When trigonal KScTe2 (space group P-3m1, No. 164) is calculated with r2SCAN, the energy of formation is -1.48 eV per atom.
We ran MACE-MPA-0 (machine-learned potential) on monoclinic Cu2CdSnSSe3 (space group Cm, No. 8) (under uniaxial strain of +3% in the [010] direction, other dimensions fixed) and found that its lowest optical phonon at the zone centre (negative if imaginary) is 53.42 cm⁻¹.
We ran r2SCAN+rVV10 on monoclinic Ga3In2P4Sb (space group Cm, No. 8) and found that its volume is 23.6 Å³ per atom.
When monoclinic BaSr2CaSe4 (space group P2/m, No. 10) (uniaxial strain ∥ [100]: -3%) is calculated with HSE06, the calculated smallest direct gap is 2.824 eV, the energy relative to the unstrained cell is 5.388 meV/atom and the uniaxial stress, positive in tension is -1.812 GPa.
When Ca2Al2O5 (space group Ima2) is calculated with PBEsol, the energy of formation is -3.10 eV per atom. As measured, Ca2Al2O5 (amorphous) has a formation enthalpy of -695 kcal/mol (298 K, glass).
We ran r2SCAN on monoclinic Fe2Al3Ga (space group C2, No. 5) (-1% biaxial strain parallel to (001)) and found that its energy relative to the unstrained cell is 2.775 meV/atom and its mean in-plane stress, positive in tension is -3.633 GPa.
When tetragonal MoB (under biaxial strain of +1.6% in the (100) plane, other dimensions fixed) is calculated with PBEsol, the lowest optical phonon at the zone centre (negative if imaginary) is 153.1 cm⁻¹.
When monoclinic Y2Pt2Cd (space group C2/m, No. 12) is calculated with r2SCAN, the lattice constant a is 7.423 Å, the lattice constant b is 8.151 Å, the lattice constant c is 4.544 Å, the density is 10.40 g/cm³, the mean distance to the nearest neighbour is 2.782 Å and the mean distance from Y to its 15 nearest neighbours is 3.339 Å.
When monoclinic Zn5Se4Te (space group C2/m, No. 12) is calculated with PBEsol, the calculated band gap is 0.00 eV.
We ran HSE06 on monoclinic AlGeP (space group Cm, No. 8) and found that its calculated band gap is 1.16 eV.
We ran PET-OMAD-S (machine-learned potential) on trigonal SnGe5Se5Te (space group P3m1, No. 156) (pressurized to 1 GPa) and found that its lowest optical phonon at the zone centre (negative if imaginary) is 33.84 cm⁻¹.
We ran LDA on CuGaGe (space group F-43m) and found that its energy of formation is -0.04 eV per atom.
When rhombohedral HgGeF6 (space group R-3, No. 148) is calculated with r2SCAN, the elastic constant C13 is 26.65 GPa, the elastic constant C33 is 59.84 GPa, the elastic constant C44 is 24.99 GPa, the Poisson's ratio (Hill average) is 0.314, the longitudinal speed of sound in a polycrystal is 2.858 km/s and the transverse speed of sound in a polycrystal is 1.487 km/s.
We ran HSE06 on tetragonal Zr2P (space group P4/nmm, No. 129) and found that its volume is 18.4 Å³ per atom.
We ran HSE06 on tetragonal V2Al (space group I4/mmm, No. 139) and found that its lowest optical phonon at the zone centre (negative if imaginary) is 284.4 cm⁻¹.
When C40 TiSi2 (space group P6222) is calculated with r2SCAN (remark: without LO-TO splitting), the top optical phonon is 394 cm⁻¹.